Computed values

crystal; space group; theory; result
Sc2ZrRh5B2; P4/mbm, tetragonal; r2SCAN; "3d-projected electron count per Sc site in the occupied bands 1.7; mean energy of the filled scandium 3d states measured from the Fermi level -2.75 eV; 4d-projected electron count per Zr site in the occupied bands 2.9; mean energy of the filled zirconium 4d states measured from the Fermi level -3.05 eV; 4d-projected electron count per Rh site in the occupied bands 8.2; mean energy of the filled rhodium 4d states measured from the Fermi level -3.34 eV"
Lu5Tc2O12; C2/m, monoclinic; r2SCAN; "2p-projected electron count per O site in the occupied bands 4.9; centre of gravity of the occupied O 2p states with respect to the top of the valence band -3.58 eV"
Ce2NpO6; P-3m1, trigonal; r2SCAN+U; "5f-projected electron count per Np site in the occupied bands 3.7; centre of gravity of the occupied Np 5f states with respect to the top of the valence band -1.00 eV; 2p-projected electron count per O site in the occupied bands 4.7; centre of gravity of the occupied O 2p states with respect to the top of the valence band -3.07 eV"
KMgPaTe3; P21/m; r2SCAN+rVV10; "3p-projected electron count per K site in the occupied bands 6.0; 6d-projected electron count per Pa site in the occupied bands 2.7; 5f-projected electron count per Pa site in the occupied bands 1.8; 5s-projected electron count per Te site in the occupied bands 1.7; 5p-projected electron count per Te site in the occupied bands 4.7"
La2IrCuGe4; Amm2, orthorhombic; r2SCAN; "3d-projected electron count per Cu site in the occupied bands 9.7; mean energy of the filled copper 3d states measured from the Fermi level -3.51 eV; 4s-projected electron count per Ge site in the occupied bands 1.4; mean energy of the filled germanium 4s states measured from the Fermi level -8.76 eV; 4p-projected electron count per Ge site in the occupied bands 2.8; mean energy of the filled germanium 4p states measured from the Fermi level -3.11 eV"
SrSn2Sb; P4/mmm, tetragonal; r2SCAN+rVV10; "5p-projected electron count per Sb site in the occupied bands 3.6; mean energy of the filled antimony 5p states measured from the Fermi level -2.60 eV"
C10H9ClO3; P-1, triclinic; r2SCAN+rVV10; "2p-projected electron count per C site in the occupied bands 2.7; centre of gravity of the occupied C 2p states with respect to the top of the valence band -5.01 eV; 1s-projected electron count per H site in the occupied bands 0.6; centre of gravity of the occupied H 1s states with respect to the top of the valence band -5.99 eV; 2p-projected electron count per O site in the occupied bands 4.6; centre of gravity of the occupied O 2p states with respect to the top of the valence band -4.86 eV"
La3SbN; P63/mmc, hexagonal; r2SCAN+rVV10; "5p-projected electron count per Sb site in the occupied bands 3.6; mean energy of the filled antimony 5p states measured from the Fermi level -2.73 eV; 2p-projected electron count per N site in the occupied bands 3.8; mean energy of the filled nitrogen 2p states measured from the Fermi level -3.51 eV"
Rb4U3PuSe8; R-3m; r2SCAN+rVV10; "4p-projected electron count per Rb site in the occupied bands 6.0; mean energy of the filled rubidium 4p states measured from the Fermi level -12.38 eV; 6d-projected electron count per U site in the occupied bands 2.0; 5f-projected electron count per U site in the occupied bands 3.1; mean energy of the filled uranium 5f states measured from the Fermi level -0.52 eV; 6d-projected electron count per Pu site in the occupied bands 1.9"
Ca2Ag3Ga; Cm, monoclinic; r2SCAN; "4d-projected electron count per Ag site in the occupied bands 9.9; mean energy of the filled silver 4d states measured from the Fermi level -5.01 eV; 4s-projected electron count per Ga site in the occupied bands 1.6; mean energy of the filled gallium 4s states measured from the Fermi level -6.18 eV; 4p-projected electron count per Ga site in the occupied bands 3.1; mean energy of the filled gallium 4p states measured from the Fermi level -1.95 eV"
Tl3SiTe3; P-1, triclinic; r2SCAN+rVV10; "6s-projected electron count per Tl site in the occupied bands 1.9; centre of gravity of the occupied Tl 6s states with respect to the top of the valence band -4.97 eV; 6p-projected electron count per Tl site in the occupied bands 1.1; 3p-projected electron count per Si site in the occupied bands 2.6; 5s-projected electron count per Te site in the occupied bands 1.7; centre of gravity of the occupied Te 5s states with respect to the top of the valence band -10.67 eV"
C15H17NO4; P-1, triclinic; r2SCAN+rVV10; "2p-projected electron count per C site in the occupied bands 2.8; centre of gravity of the occupied C 2p states with respect to the top of the valence band -5.12 eV; 1s-projected electron count per H site in the occupied bands 0.6; centre of gravity of the occupied H 1s states with respect to the top of the valence band -6.42 eV; 2p-projected electron count per O site in the occupied bands 4.7; centre of gravity of the occupied O 2p states with respect to the top of the valence band -4.30 eV"
Au3Cd; Pm-3m, cubic; r2SCAN; "5d-projected electron count per Au site in the occupied bands 9.8; mean energy of the filled gold 5d states measured from the Fermi level -4.60 eV; 4d-projected electron count per Cd site in the occupied bands 10; mean energy of the filled cadmium 4d states measured from the Fermi level -9.50 eV"
MnNi6Al5; Cmmm, orthorhombic; r2SCAN; "3d-projected electron count per Mn site in the occupied bands 5.6; mean energy of the filled manganese 3d states measured from the Fermi level -3.09 eV; 3d-projected electron count per Ni site in the occupied bands 8.9; mean energy of the filled nickel 3d states measured from the Fermi level -2.40 eV; 3p-projected electron count per Al site in the occupied bands 2.5; mean energy of the filled aluminum 3p states measured from the Fermi level -4.44 eV"
Fe2Pd9Sb; P4/mmm, tetragonal; r2SCAN; "5p-projected electron count per Sb site in the occupied bands 3.1; mean energy of the filled antimony 5p states measured from the Fermi level -4.88 eV"
C16H12N2O5Zn; P21, monoclinic; r2SCAN+rVV10; "2p-projected electron count per C site in the occupied bands 2.7; centre of gravity of the occupied C 2p states with respect to the top of the valence band -5.00 eV; 2p-projected electron count per O site in the occupied bands 4.8; centre of gravity of the occupied O 2p states with respect to the top of the valence band -3.09 eV"